Calculated properties

Co7Cu (R-3m), Fe substitutional on Co (site 4 of 4), dopant: Fe, 14.3% by PBEsol+DMFT -> largest lasting moment of a d shell in the paramagnet 1.873 μB, largest instantaneous moment of a d shell 2.422 μB
La4As3N (Pm-3m) by LAK (remark: doubtful: the gap is so narrow that the bands may be crossed or inverted) -> theoretical band gap 0.07 eV
4H-Ag (P63/mmc), (11-20) surface plane, slab thickness = 8.6 Å by HSE06 (remark: doubtful) -> work function 4.05 eV [lab value: Ag (fcc, Fm-3m): work function 4.3 eV]
In2Ga3P4As (Imm2), (100) surface, 8.0 Å film by MS0 (remark: doubtful: it includes the strain energy of another functional's geometry) -> surface energy 0.73 J/m2